With DFT-PBE, we obtain for orthorhombic NaLiH4O2Cl2 (Cmcm) a mean nearest-neighbour (NN) distance of sodium for a coordination number of 2 of 2.407 angstrom.